Calculated properties

When a two-dimensional structure of HfSnSe₂Te₂ (biaxially strained in plane by +2.4%) is calculated with PBEsol (remark: doubtful), the mean density of states in a window of roughly ±0.2 eV centred on E_F is 0.240 states/eV per atom.
We ran PBEsol on Fe₂Co [R32] and found that its mean density of states in a window of roughly ±0.2 eV centred on E_F is 1.419 states/eV per atom.